{"compound": "ilmenite-type NaNbO3", "space_group": "R-3", "system": "temperature: 300, carriers: holes, doping: 19", "method": "r2SCAN meta-GGA", "best-to-worst-axis S²σ ratio at room temperature from AMSET, at the hole concentration that maximises the best-axis S²σ": 5.1, "p-type zT_max at room temperature for an assumed κ_lat": 0.73, "hole deformation potential Ξh [eV]": 1.8, "electronic relative permittivity εel provided to AMSET": 3.7, "static dielectric constant used in AMSET": 14.1, "ħω_po [meV]": 64}